Relaxed structures from a DFT study of the etch step (*N)SiF3 + FNO(g) → *N(NO) + SiF4(g) (FNO breaking the last Si-N back bond; once the site has reacted with 2 HF) on β-Si3N4(0001) with 6.0 NH2 and 6.0 NH per nm²

They can include metastable forms, forms that only their symmetry keeps from distorting, and reference structures, such as a clean host or a free molecule. Many lattices were held, and may come from another functional. Learned potentials proposed many of the starting structures, and made any amorphous part.

A slab (4 F, 45 H, 69 N, 1 O and 45 Si atoms), relaxed in r2SCAN+rVV10 with the first 60 atoms held:
164
Lattice="13.1581 0 0 -6.5791 11.3953 0 0 0 27.5" pbc="T T F"
H 10.91 0.98 6
H 6.86 1.36 6
H 1.97 1.46 6
H 4.33 4.77 6
H 0.28 5.16 6
H 8.55 5.26 6
H -2.25 8.57 6
H 6.86 8.96 6
H 1.97 9.06 6
H 4.55 1.87 6.36
H -0.66 2.73 6.36
H 9.27 3 6.36
H -2.03 5.66 6.36
H 5.92 6.52 6.36
H 2.69 6.8 6.36
H 4.55 9.46 6.36
H -0.66 10.32 6.36
H -3.89 10.6 6.36
N 8.77 0 7.2
Si 10.49 0.21 7.2
Si 7.73 1.38 7.2
Si 1.52 2.21 7.2
N -0.2 2.39 7.2
N 4.61 2.43 7.2
N 8.75 2.78 7.2
N 2.19 3.8 7.2
Si 3.91 4.01 7.2
Si 1.15 5.18 7.2
Si 8.1 6.01 7.2
N -1.97 6.22 7.2
N 6.38 6.19 7.2
N 2.17 6.58 7.2
N 8.768 7.6 7.2
Si -2.67 7.81 7.2
Si 7.73 8.98 7.2
Si 1.52 9.8 7.2
N -0.2 9.99 7.2
N 4.61 10.02 7.2
N -4.41 10.38 7.2
N 4.39 0 8.65
N 10.98 1.02 8.65
N 1.97 1.37 8.65
N 6.78 1.41 8.65
Si 5.06 1.59 8.65
Si -1.15 2.42 8.65
Si 9.25 3.59 8.65
N -2.19 3.8 8.65
N 4.41 4.82 8.65
N 0.2 5.2 8.65
N 8.55 5.17 8.65
Si -1.52 5.39 8.65
Si 5.43 6.22 8.65
Si 2.67 7.38 8.65
N 4.39 7.6 8.65
N -2.17 8.62 8.65
N 1.97 8.97 8.65
N 6.78 9 8.65
Si 5.06 9.19 8.65
Si -1.15 10.02 8.65
Si -3.91 11.18 8.65
N 8.766 0.01 10.128
Si 10.487 0.205 10.103
Si 7.732 1.401 10.106
Si 1.501 2.207 10.1
N -0.22 2.393 10.097
N 4.627 2.42 10.095
N 8.758 2.798 10.095
Si 3.921 3.999 10.122
Si 1.161 5.189 10.119
Si 8.085 6 10.102
N -1.944 6.212 10.097
N 6.358 6.178 10.093
N 2.183 6.591 10.097
N 8.775 7.589 10.135
Si -2.659 7.795 10.105
Si 7.74 8.978 10.099
Si 1.508 9.816 10.096
N -0.214 9.982 10.091
N 4.62 10.019 10.091
N -4.387 10.365 10.086
N 2.197 3.798 10.19
N 2 1.324 11.471
Si 2.687 7.434 11.534
N 1.958 8.991 11.548
Si -3.876 11.171 11.53
N 10.985 1.002 11.553
N 6.788 1.443 11.563
Si 5.067 1.577 11.552
Si -1.164 2.402 11.564
Si 9.249 3.601 11.557
N -2.187 3.794 11.639
N 4.401 4.802 11.6
N 0.239 5.224 11.602
N 8.535 5.175 11.553
Si -1.499 5.371 11.553
Si 5.414 6.22 11.551
N 4.401 7.617 11.623
N -2.155 8.587 11.563
N 6.809 9.045 11.56
Si 5.087 9.207 11.556
Si -1.143 9.99 11.558
N -2.167 11.374 11.629
H 2.361 1.949 12.188
N 4.432 2.412 12.906
N 8.757 2.731 12.938
N -2.076 6.211 12.919
N 6.452 6.29 12.894
N 2.235 6.57 12.924
N -0.149 10.006 12.944
N 4.567 10.063 12.939
Si 10.473 0.241 13.029
Si 7.719 1.374 13.027
N -0.238 2.402 12.975
Si 8.129 6.03 13.003
Si -2.665 7.812 13.03
Si 7.735 8.969 13.021
Si 1.545 9.815 13.02
N -4.356 10.324 12.953
H 0.621 1.889 13.058
Si 3.977 4.044 13.11
Si 1.157 5.268 13.078
N 8.766 0.009 13.17
N -4.371 7.615 13.184
H 9.516 2.666 13.619
N 2.266 4.001 13.626
H -2.582 5.584 13.552
H 3.001 6.539 13.594
H 6.097 6.938 13.597
H 4.15 9.427 13.621
H -3.542 10.213 13.565
H -0.504 10.69 13.616
H 4.171 1.762 13.65
H -0.387 3.096 13.691
H -0.792 5.774 14.217
H 5.675 5.093 14.35
N 6.716 1.305 14.415
N 4.687 4.89 14.428
N 8.661 5.184 14.407
N 0.107 5.349 14.441
N -2.199 8.66 14.43
N 6.737 8.931 14.422
N 2.127 8.996 14.425
N 10.855 1.127 14.455
H 8.379 4.221 14.527
H 6.049 9.661 14.544
H 11.803 1.425 14.632
H 5.991 1.983 14.595
H 1.814 8.05 14.591
H -1.26 8.993 14.578
N 2.062 0.444 14.816
F 3.732 0.251 14.883
Si 2.003 3.609 15.246
H 10.38 0.824 15.294
H 7.12 0.953 15.27
H 8.638 5.702 15.275
H 0.487 5.816 15.255
H -2.731 8.559 15.279
H 7.198 8.696 15.291
H 2.098 9.548 15.273
H 4.457 4.594 15.366
F 0.737 2.744 15.64
O -4.983 11.279 15.676
F 3.219 2.723 15.766
F 2.062 4.825 16.275

A slab (4 F, 45 H, 69 N, 1 O and 45 Si atoms), relaxed in r2SCAN+rVV10 with the first 60 atoms held:
164
Lattice="13.1581 0 0 -6.5791 11.3953 0 0 0 27.5" pbc="T T F"
H 10.91 0.98 6
H 6.86 1.36 6
H 1.97 1.46 6
H 4.33 4.77 6
H 0.28 5.16 6
H 8.55 5.26 6
H -2.25 8.57 6
H 6.86 8.96 6
H 1.97 9.06 6
H 4.55 1.87 6.36
H -0.66 2.73 6.36
H 9.27 3 6.36
H -2.03 5.66 6.36
H 5.92 6.52 6.36
H 2.69 6.8 6.36
H 4.55 9.46 6.36
H -0.66 10.32 6.36
H -3.89 10.6 6.36
N 8.77 0 7.2
Si 10.49 0.21 7.2
Si 7.73 1.38 7.2
Si 1.52 2.21 7.2
N -0.2 2.39 7.2
N 4.61 2.43 7.2
N 8.75 2.78 7.2
N 2.19 3.8 7.2
Si 3.91 4.01 7.2
Si 1.15 5.18 7.2
Si 8.1 6.01 7.2
N -1.97 6.22 7.2
N 6.38 6.19 7.2
N 2.17 6.58 7.2
N 8.768 7.6 7.2
Si -2.67 7.81 7.2
Si 7.73 8.98 7.2
Si 1.52 9.8 7.2
N -0.2 9.99 7.2
N 4.61 10.02 7.2
N -4.41 10.38 7.2
N 4.39 0 8.65
N 10.98 1.02 8.65
N 1.97 1.37 8.65
N 6.78 1.41 8.65
Si 5.06 1.59 8.65
Si -1.15 2.42 8.65
Si 9.25 3.59 8.65
N -2.19 3.8 8.65
N 4.41 4.82 8.65
N 0.2 5.2 8.65
N 8.55 5.17 8.65
Si -1.52 5.39 8.65
Si 5.43 6.22 8.65
Si 2.67 7.38 8.65
N 4.39 7.6 8.65
N -2.17 8.62 8.65
N 1.97 8.97 8.65
N 6.78 9 8.65
Si 5.06 9.19 8.65
Si -1.15 10.02 8.65
Si -3.91 11.18 8.65
N 8.769 0.005 10.126
Si 10.489 0.207 10.103
Si 7.737 1.396 10.102
Si 1.497 2.212 10.097
N -0.225 2.394 10.097
N 4.632 2.42 10.093
N 8.76 2.797 10.096
Si 3.917 3.999 10.116
Si 1.157 5.181 10.123
Si 8.09 6 10.103
N -1.932 6.215 10.105
N 6.365 6.195 10.094
N 2.171 6.589 10.091
N -4.381 7.592 10.139
Si -2.654 7.792 10.105
Si 7.743 8.981 10.087
Si 1.506 9.812 10.097
N -0.219 9.986 10.097
N 4.616 10.017 10.09
N -4.384 10.368 10.096
N 2.198 3.796 10.164
N 1.989 1.333 11.462
Si 5.408 6.223 11.542
Si 2.659 7.406 11.541
N 1.952 8.98 11.548
N 6.791 9.034 11.542
Si 5.06 9.188 11.543
Si -3.894 11.193 11.546
N 10.995 0.99 11.56
N 6.794 1.418 11.555
Si 5.076 1.591 11.553
Si -1.158 2.403 11.575
Si 9.258 3.601 11.558
N -2.184 3.798 11.644
N 4.397 4.815 11.577
N 0.255 5.194 11.607
N 8.547 5.178 11.554
Si -1.471 5.371 11.566
N 4.377 7.608 11.618
N -2.174 8.605 11.563
Si -1.153 10.003 11.561
N -2.181 11.387 11.666
H 2.167 1.937 12.262
N 4.553 2.461 12.92
N 8.756 2.722 12.937
N -2.044 6.239 12.922
N 6.447 6.303 12.888
N 2.197 6.54 12.927
N -0.16 9.999 12.949
Si 10.473 0.234 13.032
Si 7.719 1.361 13.019
N -0.265 2.401 12.998
Si 8.115 6.002 13.013
Si -2.662 7.817 13.024
Si 7.745 8.914 12.961
Si 1.533 9.803 13.013
N 4.543 10.026 12.952
N -4.402 10.317 12.966
Si 3.965 4.06 13.086
Si 1.176 5.174 13.116
H 0.5 1.781 13.205
N -4.371 7.59 13.197
N 2.188 11.389 13.165
H 3.981 9.4 13.542
H 4.146 1.826 13.602
H 9.519 2.65 13.614
N 2.3 3.929 13.567
H -2.452 5.602 13.606
H 2.941 6.564 13.621
H -3.616 10.236 13.618
H -0.485 10.701 13.617
H -0.384 3.145 13.675
H 5.889 6.313 13.74
H 5.81 9.482 14.2
F 2.235 1.523 14.275
N 6.716 1.269 14.417
N 4.672 4.91 14.437
N 0.074 5.22 14.425
N 8.605 5.166 14.428
H -0.645 5.926 14.387
N -2.236 8.723 14.43
N 2.121 8.974 14.414
N 6.756 9.131 14.403
N 10.856 1.1 14.464
H 8.383 4.187 14.533
H 11.774 1.487 14.629
H 5.994 1.957 14.581
H 1.785 8.033 14.577
H -1.259 8.953 14.552
H 5.617 4.63 14.679
N -5.634 10.94 14.935
Si 2.179 3.023 15.093
H 6.795 8.462 15.163
H 10.392 0.8 15.31
H 7.178 1.004 15.276
H 4.097 4.851 15.272
H 0.487 5.131 15.345
H 8.619 5.668 15.303
H -2.641 8.378 15.292
H 2.089 9.523 15.263
F 0.757 2.563 15.724
F 3.563 2.557 15.822
O -4.974 10.855 15.839
F 2.175 4.397 16.065

A slab (4 F, 45 H, 69 N, 1 O and 45 Si atoms), relaxed in r2SCAN+rVV10 with the first 60 atoms held:
164
Lattice="13.1581 0 0 -6.5791 11.3953 0 0 0 27.5" pbc="T T F"
H 10.91 0.98 6
H 6.86 1.36 6
H 1.97 1.46 6
H 4.33 4.77 6
H 0.28 5.16 6
H 8.55 5.26 6
H -2.25 8.57 6
H 6.86 8.96 6
H 1.97 9.06 6
H 4.55 1.87 6.36
H -0.66 2.73 6.36
H 9.27 3 6.36
H -2.03 5.66 6.36
H 5.92 6.52 6.36
H 2.69 6.8 6.36
H 4.55 9.46 6.36
H -0.66 10.32 6.36
H -3.89 10.6 6.36
N 8.77 0 7.2
Si 10.49 0.21 7.2
Si 7.73 1.38 7.2
Si 1.52 2.21 7.2
N -0.2 2.39 7.2
N 4.61 2.43 7.2
N 8.75 2.78 7.2
N 2.19 3.8 7.2
Si 3.91 4.01 7.2
Si 1.15 5.18 7.2
Si 8.1 6.01 7.2
N -1.97 6.22 7.2
N 6.38 6.19 7.2
N 2.17 6.58 7.2
N 8.768 7.6 7.2
Si -2.67 7.81 7.2
Si 7.73 8.98 7.2
Si 1.52 9.8 7.2
N -0.2 9.99 7.2
N 4.61 10.02 7.2
N -4.41 10.38 7.2
N 4.39 0 8.65
N 10.98 1.02 8.65
N 1.97 1.37 8.65
N 6.78 1.41 8.65
Si 5.06 1.59 8.65
Si -1.15 2.42 8.65
Si 9.25 3.59 8.65
N -2.19 3.8 8.65
N 4.41 4.82 8.65
N 0.2 5.2 8.65
N 8.55 5.17 8.65
Si -1.52 5.39 8.65
Si 5.43 6.22 8.65
Si 2.67 7.38 8.65
N 4.39 7.6 8.65
N -2.17 8.62 8.65
N 1.97 8.97 8.65
N 6.78 9 8.65
Si 5.06 9.19 8.65
Si -1.15 10.02 8.65
Si -3.91 11.18 8.65
N 8.77 0.003 10.127
Si 10.485 0.204 10.1
Si 7.735 1.391 10.1
Si 1.513 2.216 10.09
N -0.217 2.388 10.102
N 4.627 2.421 10.091
N 8.76 2.791 10.092
Si 3.918 4.003 10.111
Si 1.159 5.187 10.125
Si 8.086 6.005 10.098
N -1.929 6.217 10.104
N 6.362 6.191 10.088
N 2.173 6.595 10.098
N -4.381 7.592 10.128
Si -2.657 7.795 10.105
Si 7.738 8.975 10.099
Si 1.506 9.808 10.101
N -0.219 9.99 10.098
N 4.622 10.021 10.098
N -4.396 10.372 10.097
N 2.198 3.801 10.159
N 2.026 1.355 11.462
N 6.786 1.41 11.546
Si -1.178 2.411 11.546
Si 9.242 3.603 11.55
N 8.553 5.179 11.538
Si 5.414 6.22 11.545
Si -3.898 11.183 11.545
N 10.974 1.013 11.556
Si 5.071 1.597 11.555
N 4.384 4.827 11.559
N 0.251 5.175 11.61
Si -1.476 5.38 11.569
Si 2.67 7.408 11.556
N 4.389 7.618 11.65
N -2.178 8.616 11.554
N 1.962 8.983 11.553
N 6.794 9.017 11.554
Si 5.076 9.201 11.561
Si -1.155 10.007 11.565
N -2.193 3.801 11.65
N -2.187 11.391 11.679
H 2.396 1.967 12.188
H 0.778 2.378 12.88
N 4.559 2.492 12.911
N 8.715 2.738 12.924
N 6.466 6.241 12.875
N -2.038 6.258 12.916
N 2.197 6.543 12.941
N -0.158 9.989 12.949
Si 10.437 0.267 13.024
Si 7.695 1.369 13.017
N -0.227 2.363 12.992
Si 8.142 6.009 12.996
Si -2.666 7.839 13.022
Si 7.707 8.908 13.02
Si 1.535 9.8 13.02
N 4.59 10.097 12.962
N -4.491 10.357 12.959
Si 3.955 4.09 13.077
Si 1.169 5.185 13.124
N 8.746 0.003 13.162
N -4.363 7.601 13.165
N 2.275 3.9 13.545
H 4.219 1.865 13.636
H 9.454 2.709 13.627
H -2.448 5.627 13.606
H 2.969 6.514 13.608
H 6.078 6.815 13.619
H 4.133 9.465 13.628
H -0.506 10.662 13.634
N 0.236 0.206 13.734
H -0.474 3.072 13.687
H -3.86 10.487 13.75
N 10.758 1.184 14.447
N 6.704 1.285 14.422
F 2.348 1.516 14.355
N 4.562 5.02 14.392
N 0.049 5.201 14.419
N 8.673 5.184 14.413
H -0.659 5.919 14.388
N -2.239 8.724 14.433
N 6.735 8.769 14.429
N 2.139 8.992 14.421
H 5.56 5.08 14.522
H 6.036 2.013 14.634
H 8.34 4.244 14.572
H 1.85 8.036 14.579
H -1.263 8.921 14.6
H 5.924 9.326 14.634
H 11.617 1.622 14.732
O 0.296 0.188 14.843
Si 2.217 3.04 15.109
H 10.139 1.021 15.227
H 7.151 0.943 15.262
H 4.082 4.895 15.275
H 0.458 5.099 15.339
H 8.676 5.728 15.265
H -2.71 8.435 15.28
H 7.161 8.375 15.254
H 2.089 9.534 15.274
F 0.774 2.582 15.699
F 3.617 2.662 15.856
F 2.152 4.433 16.047

A slab (4 F, 45 H, 69 N, 1 O and 45 Si atoms), relaxed in r2SCAN+rVV10 with the first 60 atoms held:
164
Lattice="13.1581 0 0 -6.5791 11.3953 0 0 0 27.5" pbc="T T F"
H 10.91 0.98 6
H 6.86 1.36 6
H 1.97 1.46 6
H 4.33 4.77 6
H 0.28 5.16 6
H 8.55 5.26 6
H -2.25 8.57 6
H 6.86 8.96 6
H 1.97 9.06 6
H 4.55 1.87 6.36
H -0.66 2.73 6.36
H 9.27 3 6.36
H -2.03 5.66 6.36
H 5.92 6.52 6.36
H 2.69 6.8 6.36
H 4.55 9.46 6.36
H -0.66 10.32 6.36
H -3.89 10.6 6.36
N 8.77 0 7.2
Si 10.49 0.21 7.2
Si 7.73 1.38 7.2
Si 1.52 2.21 7.2
N -0.2 2.39 7.2
N 4.61 2.43 7.2
N 8.75 2.78 7.2
N 2.19 3.8 7.2
Si 3.91 4.01 7.2
Si 1.15 5.18 7.2
Si 8.1 6.01 7.2
N -1.97 6.22 7.2
N 6.38 6.19 7.2
N 2.17 6.58 7.2
N 8.768 7.6 7.2
Si -2.67 7.81 7.2
Si 7.73 8.98 7.2
Si 1.52 9.8 7.2
N -0.2 9.99 7.2
N 4.61 10.02 7.2
N -4.41 10.38 7.2
N 4.39 0 8.65
N 10.98 1.02 8.65
N 1.97 1.37 8.65
N 6.78 1.41 8.65
Si 5.06 1.59 8.65
Si -1.15 2.42 8.65
Si 9.25 3.59 8.65
N -2.19 3.8 8.65
N 4.41 4.82 8.65
N 0.2 5.2 8.65
N 8.55 5.17 8.65
Si -1.52 5.39 8.65
Si 5.43 6.22 8.65
Si 2.67 7.38 8.65
N 4.39 7.6 8.65
N -2.17 8.62 8.65
N 1.97 8.97 8.65
N 6.78 9 8.65
Si 5.06 9.19 8.65
Si -1.15 10.02 8.65
Si -3.91 11.18 8.65
N 8.775 0.014 10.125
Si 10.493 0.206 10.105
Si 7.739 1.4 10.1
Si 1.51 2.213 10.088
N -0.217 2.391 10.105
N 4.629 2.422 10.082
N 8.758 2.803 10.1
Si 3.915 4 10.101
Si 1.152 5.188 10.125
Si 8.078 6 10.107
N -1.945 6.211 10.099
N 6.352 6.191 10.104
N 2.17 6.596 10.102
N 8.768 7.588 10.131
Si -2.667 7.791 10.1
Si 7.732 8.975 10.104
Si 1.513 9.818 10.098
N -0.213 9.982 10.092
N 4.617 10.017 10.095
N -4.396 10.366 10.091
N 2.196 3.8 10.161
N 2.018 1.34 11.448
N 6.789 1.416 11.547
Si 5.073 1.567 11.527
N -2.195 8.613 11.549
N 1.974 9.008 11.547
Si -3.888 11.18 11.531
N 10.994 1.004 11.566
Si -1.163 2.404 11.561
Si 9.236 3.609 11.568
N 4.381 4.817 11.561
N 0.235 5.174 11.593
N 8.516 5.18 11.566
Si -1.488 5.38 11.568
Si 5.401 6.215 11.564
Si 2.647 7.421 11.559
N 6.787 9.035 11.562
Si 5.063 9.194 11.56
Si -1.149 9.985 11.554
N -2.176 11.369 11.646
N 10.964 3.793 11.657
N 4.374 7.607 11.656
H 2.309 1.952 12.207
N 4.494 2.428 12.862
N 8.723 2.734 12.944
H 0.777 2.775 12.914
N 6.398 6.22 12.948
N -2.087 6.265 12.893
N 2.087 6.618 12.945
N -0.155 9.977 12.941
N 4.561 10.065 12.949
Si 10.456 0.237 13.024
Si 7.699 1.364 13.02
N -0.168 2.388 13.014
Si 3.86 3.998 12.994
Si 8.098 6.026 13.027
Si -2.71 7.839 13.01
Si 7.692 8.986 13.035
Si 1.539 9.804 13.024
N -4.443 10.394 12.978
Si 1.124 5.206 13.131
N 8.758 0.009 13.169
N 8.74 7.633 13.178
N 2.241 3.955 13.536
H 4.138 1.843 13.613
H 9.47 2.695 13.638
H -2.446 5.633 13.608
H 6.062 6.882 13.648
H 4.124 9.429 13.618
H -0.501 10.654 13.623
H -0.576 3 13.731
H 2.7 6.747 13.743
H -3.686 10.326 13.666
N 1.205 0.97 14.168
N 10.84 1.147 14.438
N 6.688 1.251 14.406
N -0.061 5.156 14.368
N 8.668 5.209 14.431
H -0.685 5.946 14.427
N -2.274 8.744 14.412
N 6.707 8.94 14.444
N 2.115 9.025 14.456
H 5.928 1.887 14.592
H 8.364 4.257 14.579
N 4.478 4.519 14.584
H -1.293 8.94 14.561
H 5.971 9.62 14.571
H 11.773 1.413 14.7
H 1.722 8.139 14.743
H 4.481 5.508 14.807
H 5.377 4.141 14.866
O 0.747 0.593 15.109
F 3.281 2.259 15.222
H 7.121 0.929 15.26
H 10.287 0.924 15.254
H 0.292 4.888 15.277
H 8.644 5.742 15.29
H -2.72 8.444 15.268
H 7.163 8.693 15.311
H 2.187 9.648 15.251
Si 2.781 3.864 15.481
F 2.424 5.511 15.621
F 1.29 3.363 15.981
F 3.524 3.869 16.94

A slab (4 F, 45 H, 69 N, 1 O and 45 Si atoms), relaxed in r2SCAN+rVV10 with the first 60 atoms held:
164
Lattice="13.1581 0 0 -6.5791 11.3953 0 0 0 27.5" pbc="T T F"
H 10.91 0.98 6
H 6.86 1.36 6
H 1.97 1.46 6
H 4.33 4.77 6
H 0.28 5.16 6
H 8.55 5.26 6
H -2.25 8.57 6
H 6.86 8.96 6
H 1.97 9.06 6
H 4.55 1.87 6.36
H -0.66 2.73 6.36
H 9.27 3 6.36
H -2.03 5.66 6.36
H 5.92 6.52 6.36
H 2.69 6.8 6.36
H 4.55 9.46 6.36
H -0.66 10.32 6.36
H -3.89 10.6 6.36
N 8.77 0 7.2
Si 10.49 0.21 7.2
Si 7.73 1.38 7.2
Si 1.52 2.21 7.2
N -0.2 2.39 7.2
N 4.61 2.43 7.2
N 8.75 2.78 7.2
N 2.19 3.8 7.2
Si 3.91 4.01 7.2
Si 1.15 5.18 7.2
Si 8.1 6.01 7.2
N -1.97 6.22 7.2
N 6.38 6.19 7.2
N 2.17 6.58 7.2
N 8.768 7.6 7.2
Si -2.67 7.81 7.2
Si 7.73 8.98 7.2
Si 1.52 9.8 7.2
N -0.2 9.99 7.2
N 4.61 10.02 7.2
N -4.41 10.38 7.2
N 4.39 0 8.65
N 10.98 1.02 8.65
N 1.97 1.37 8.65
N 6.78 1.41 8.65
Si 5.06 1.59 8.65
Si -1.15 2.42 8.65
Si 9.25 3.59 8.65
N -2.19 3.8 8.65
N 4.41 4.82 8.65
N 0.2 5.2 8.65
N 8.55 5.17 8.65
Si -1.52 5.39 8.65
Si 5.43 6.22 8.65
Si 2.67 7.38 8.65
N 4.39 7.6 8.65
N -2.17 8.62 8.65
N 1.97 8.97 8.65
N 6.78 9 8.65
Si 5.06 9.19 8.65
Si -1.15 10.02 8.65
Si -3.91 11.18 8.65
N 8.769 0.011 10.131
Si 10.491 0.207 10.105
Si 7.736 1.4 10.104
Si 1.496 2.21 10.095
N -0.224 2.41 10.096
N 4.627 2.418 10.09
N 8.757 2.802 10.101
Si 3.92 3.996 10.108
Si 1.154 5.19 10.124
Si 8.091 5.999 10.105
N -1.948 6.212 10.099
N 6.363 6.188 10.093
N 2.182 6.588 10.096
N 8.773 7.585 10.129
Si -2.664 7.794 10.101
Si 7.739 8.975 10.102
Si 1.511 9.814 10.101
N -0.213 9.983 10.091
N 4.619 10.02 10.091
N -4.381 10.355 10.084
N 2.2 3.803 10.193
N 1.995 1.311 11.438
Si 5.061 1.542 11.525
Si 5.423 6.25 11.542
Si 2.67 7.422 11.543
Si -3.898 11.158 11.544
N 10.993 1.004 11.558
N 6.781 1.431 11.557
Si -1.164 2.414 11.567
Si 9.244 3.603 11.569
N 4.442 4.802 11.586
N 0.227 5.209 11.596
N 8.518 5.174 11.567
Si -1.505 5.386 11.568
N 4.388 7.617 11.621
N -2.175 8.596 11.552
N 1.962 8.988 11.551
N 6.803 9.029 11.56
Si 5.084 9.207 11.555
Si -1.148 9.977 11.554
N -2.179 11.356 11.64
N -2.193 3.803 11.656
H 2.013 1.878 12.275
N -0.169 2.434 12.942
N 4.453 2.377 12.891
N 8.739 2.723 12.947
N -2.048 6.264 12.921
N 6.419 6.281 12.941
N 2.191 6.536 12.911
N -0.15 9.981 12.931
N 4.57 10.062 12.939
Si 10.471 0.234 13.026
Si 7.71 1.354 13.021
Si 3.998 3.995 13.026
Si 8.134 6.042 13.02
Si -2.689 7.841 13.025
Si 7.72 9.006 13.044
Si 1.542 9.803 13.03
N -4.428 10.384 12.971
Si 1.085 5.262 13.108
N 8.767 0.004 13.166
H 0.306 1.597 13.244
N -4.394 7.634 13.171
H 3.978 1.77 13.551
H 9.502 2.658 13.624
N 2.306 3.996 13.559
H -2.387 5.636 13.649
H 6.127 7.052 13.56
H 4.187 9.418 13.633
H -0.506 10.627 13.634
H -0.427 3.026 13.722
H 2.837 6.682 13.688
H -3.707 10.367 13.691
H 5.7 5.213 13.943
N 6.693 1.255 14.405
N 4.978 4.585 14.434
N 8.633 5.195 14.428
N -2.24 8.725 14.431
N 6.715 8.877 14.423
N 2.093 9.015 14.445
N 10.85 1.124 14.455
H 5.854 1.801 14.504
H 8.392 4.218 14.516
N 0.075 5.285 14.47
N 2.32 3.082 14.581
H -0.55 6.068 14.59
H -1.261 8.9 14.608
H 6.032 9.588 14.632
H 11.798 1.356 14.709
H 1.824 8.081 14.708
H 5.477 3.762 14.769
F 4.184 6.805 14.903
O 1.315 2.933 15.244
H 10.325 0.835 15.271
H 7.115 1.039 15.297
H 0.455 4.935 15.338
H 8.532 5.686 15.306
H -2.734 8.473 15.277
H 7.108 8.476 15.263
H 2.264 9.592 15.255
Si 4.393 5.491 15.937
F 2.837 5.562 16.335
F 4.636 4.106 16.786
F 5.512 6.298 16.757

A slab (4 F, 45 H, 69 N, 1 O and 45 Si atoms), relaxed in r2SCAN+rVV10 with the first 60 atoms held:
164
Lattice="13.1581 0 0 -6.5791 11.3953 0 0 0 27.5" pbc="T T F"
H 10.91 0.98 6
H 6.86 1.36 6
H 1.97 1.46 6
H 4.33 4.77 6
H 0.28 5.16 6
H 8.55 5.26 6
H -2.25 8.57 6
H 6.86 8.96 6
H 1.97 9.06 6
H 4.55 1.87 6.36
H -0.66 2.73 6.36
H 9.27 3 6.36
H -2.03 5.66 6.36
H 5.92 6.52 6.36
H 2.69 6.8 6.36
H 4.55 9.46 6.36
H -0.66 10.32 6.36
H -3.89 10.6 6.36
N 8.77 0 7.2
Si 10.49 0.21 7.2
Si 7.73 1.38 7.2
Si 1.52 2.21 7.2
N -0.2 2.39 7.2
N 4.61 2.43 7.2
N 8.75 2.78 7.2
N 2.19 3.8 7.2
Si 3.91 4.01 7.2
Si 1.15 5.18 7.2
Si 8.1 6.01 7.2
N -1.97 6.22 7.2
N 6.38 6.19 7.2
N 2.17 6.58 7.2
N 8.768 7.6 7.2
Si -2.67 7.81 7.2
Si 7.73 8.98 7.2
Si 1.52 9.8 7.2
N -0.2 9.99 7.2
N 4.61 10.02 7.2
N -4.41 10.38 7.2
N 4.39 0 8.65
N 10.98 1.02 8.65
N 1.97 1.37 8.65
N 6.78 1.41 8.65
Si 5.06 1.59 8.65
Si -1.15 2.42 8.65
Si 9.25 3.59 8.65
N -2.19 3.8 8.65
N 4.41 4.82 8.65
N 0.2 5.2 8.65
N 8.55 5.17 8.65
Si -1.52 5.39 8.65
Si 5.43 6.22 8.65
Si 2.67 7.38 8.65
N 4.39 7.6 8.65
N -2.17 8.62 8.65
N 1.97 8.97 8.65
N 6.78 9 8.65
Si 5.06 9.19 8.65
Si -1.15 10.02 8.65
Si -3.91 11.18 8.65
N 8.769 0.01 10.129
Si 10.491 0.206 10.105
Si 7.736 1.4 10.104
Si 1.497 2.212 10.094
N -0.224 2.41 10.095
N 4.628 2.419 10.09
N 8.757 2.802 10.101
Si 3.919 3.996 10.108
Si 1.154 5.19 10.123
Si 8.091 5.999 10.104
N -1.948 6.212 10.099
N 6.364 6.188 10.093
N 2.182 6.587 10.096
N 8.773 7.585 10.128
Si -2.664 7.795 10.102
Si 7.739 8.975 10.102
Si 1.511 9.813 10.101
N -0.213 9.983 10.091
N 4.619 10.019 10.091
N -4.381 10.356 10.084
N 2.2 3.804 10.191
N 2.001 1.315 11.435
Si 5.062 1.543 11.526
Si 5.424 6.249 11.542
Si 2.67 7.42 11.542
Si -3.898 11.161 11.544
N 10.992 1.003 11.558
N 6.781 1.43 11.556
Si -1.163 2.412 11.567
Si 9.245 3.602 11.57
N 4.441 4.802 11.586
N 0.227 5.208 11.596
N 8.521 5.175 11.567
Si -1.505 5.386 11.568
N 4.388 7.616 11.62
N -2.176 8.598 11.551
N 1.962 8.987 11.551
N 6.803 9.028 11.559
Si 5.084 9.206 11.555
Si -1.148 9.978 11.553
N -2.18 11.357 11.642
N -2.192 3.802 11.658
H 2.016 1.882 12.272
N -0.165 2.421 12.94
N 4.46 2.381 12.894
N 8.737 2.723 12.948
N -2.048 6.266 12.92
N 6.421 6.278 12.94
N 2.189 6.534 12.91
N -0.149 9.979 12.93
N 4.57 10.06 12.939
Si 10.471 0.232 13.026
Si 7.711 1.352 13.02
Si 3.997 3.997 13.026
Si 8.136 6.044 13.019
Si -2.688 7.843 13.024
Si 7.718 9.009 13.045
Si 1.542 9.8 13.03
N -4.441 10.395 12.972
Si 1.084 5.261 13.108
N 8.767 0.001 13.166
H 0.31 1.58 13.234
N -4.394 7.637 13.169
H 3.99 1.772 13.556
H 9.5 2.657 13.626
N 2.304 3.993 13.557
H -2.389 5.639 13.648
H 6.127 7.047 13.56
H 4.19 9.415 13.633
H -0.507 10.623 13.635
H -0.411 3.015 13.721
H 2.835 6.688 13.686
H -3.727 10.391 13.7
H 5.701 5.207 13.945
N 6.694 1.248 14.405
N 4.966 4.597 14.438
N 8.638 5.2 14.427
N -2.239 8.725 14.432
N 6.717 8.876 14.426
N 2.089 9.011 14.446
N 10.852 1.122 14.454
H 5.867 1.808 14.517
H 8.396 4.223 14.518
N 0.073 5.282 14.469
N 2.319 3.079 14.579
H -0.555 6.063 14.586
H -1.26 8.893 14.612
H 6.031 9.584 14.638
H 11.8 1.367 14.695
H 1.819 8.076 14.71
H 5.448 3.772 14.793
F 4.205 6.84 14.865
O 1.314 2.931 15.243
H 10.344 0.823 15.277
H 7.115 1.002 15.29
H 0.457 4.94 15.339
H 8.539 5.693 15.304
H -2.734 8.472 15.277
H 7.107 8.468 15.263
H 2.275 9.584 15.256
Si 4.38 5.538 15.919
F 2.82 5.649 16.301
F 5.515 6.334 16.729
F 4.583 4.165 16.795
